DFT results

We ran r2SCAN on the As_C defect in Al4CO4 (aluminum tetraoxycarbide) (space group Cmc21, orthorhombic) (1/6 substitution) and found that its energy of substitution is 3.3 eV.
When V substituting for Hf in HfCl2Br2 (space group P2/c) (1 in 6) is calculated with HSE06+D3(BJ), the energy of substitution is 3.3 eV.
We ran r2SCAN on the Zr_V defect (site 1 of 2) in monoclinic indium vanadate (space group C2/m, monoclinic) (1/4 substitution) (remark: doubtful: it relaxed to a cell whose proportions differ from the given one's by over 8%) and found that its energy of substitution is 0.3 eV.
When the S_P defect in CaFeIrP2 (space group I-4m2, tetragonal) (1/10 substitution) is calculated with optPBE-vdW (remark: doubtful: it includes the strain energy of another functional's geometry), the energy of substitution is 0.4 eV.
We ran vdW-DF on the La_Sr defect in LiSr3IrO6 (space group R-3c, rhombohedral) (1/12 substitution) (remark: doubtful: it includes the strain energy of another functional's geometry) and found that its energy of substitution is -1.8 eV.
We ran vdW-DF-C09 on the O_F defect (site 1 of 2) in In2TiF6 (space group C2/m, monoclinic) (1/18 substitution) (remark: doubtful: it includes the strain energy of another functional's geometry) and found that its energy of substitution is 1.7 eV.
We ran PBEsol on the Ni_Zn defect in Nb2ZnAl3 (space group P63/mmc, hexagonal) (1/6 substitution) and found that its energy of substitution is -1.5 eV.
We ran r²SCAN+SOC on the Cu_Au defect (next to 6 Al) in Sr2Au5Al5 (space group Pmmm, orthorhombic) (1/10 substitution) (remark: doubtful: it includes the strain energy of another functional's geometry) and found that its energy of substitution is 0.8 eV.
We ran PBEsol on the In_Al defect (site 2 of 2) in NbPt12Al3 (space group P4/mmm, tetragonal) (1/6 substitution) and found that its energy of substitution is 1.3 eV.
When Bi substituting for Te (next to 1 V and 2 Zr) in Zr3VTe8 (space group R-3m) (1 in 16) is calculated with MACE-MPA-0 (machine-learned potential) (remark: doubtful: it includes the strain energy of another functional's geometry), the energy of substitution is 1.3 eV.
When the Ga_Si defect (10-fold site) in Y5Si3 (space group Fmmm, orthorhombic) (1/12 substitution) is calculated with OFR2 (remark: doubtful: it includes the strain energy of another functional's geometry), the energy of substitution is 0.2 eV.
When the Lu_W defect in 2H-tungsten disulfide (space group P63/mmc, hexagonal) (1/8 substitution) is calculated with r²SCAN+D3(BJ), the energy of substitution is 0.7 eV.
When the Se_Te defect in PdTeI (space group P42/mmc, tetragonal) (1/8 substitution) is calculated with PBEsol, the energy of substitution is 0.1 eV.
When Zr substituting for Ta (next to 10 Co and 2 Rh) in Ta3RhCo8 (space group P2/m) (1 in 6) is calculated with r2SCAN, the energy of substitution is 0.3 eV.
We ran r²SCAN+SOC on the Ag_Pd defect in CaPd2Zn2 (space group P4/mbm, tetragonal) (1/12 substitution) (remark: doubtful: it includes the strain energy of another functional's geometry) and found that its energy of substitution is 1.2 eV.
When the B_C defect (next to 1 Mo and 3 Si) in WMoSi3C5 (space group R3m, rhombohedral) (1/20 substitution) is calculated with r²SCAN+SOC, the energy of substitution is 1.1 eV.